Calculated properties

rSCAN run on IrAgCuAl9 (P4mm) finished: N(E) within ~0.4 eV of EF = 0.321 states/eV per atom
PBE+U run on Ni5LiO5F (P4/mmm, no. 123) finished: largest atomic spin magnetic moment = 1.750 μB
DFT-PBEsol run on ordered Sc0.125Ga0.125Al0.75N (C2/m, no. 12) finished: average electron effective mass = 0.64 m_0
MACE-MPA-0 (machine-learned potential) run on ordered Ga0.5Al0.5As0.5Sb0.5 (R3m, no. 160), -0.8% biaxial strain in the (0001) plane finished: lowest optical-branch frequency at the BZ center (negative for an imaginary mode) = 55.73 cm-1
DFT-PBE run on BiNbLi2O6 (R3, no. 146) finished: average electron effective mass = 0.65 m_0
PBE+D2 run on In2Te3, sheet, -1% biaxial strain in its plane finished: N(E) within ~0.2 eV of EF = 0.388 states/eV per atom
DFT-PBE run on AlB3N4 (P3m1), -2% biaxial strain in the (11-20) plane finished: lattice constant a = 2.671 angstrom, cell length c = 8.797 angstrom, calculated density = 3.479 g cm⁻³, average nearest-neighbor distance = 1.565 angstrom, d_min(N–first shell) = 1.503 angstrom, maximum distance from N to its first-shell neighbors = 1.650 angstrom
PBE+U run on Sn8Ga8Mn3Gd4 (P4/mmm, no. 123) finished: largest atomic spin magnetic moment = 6.950 μB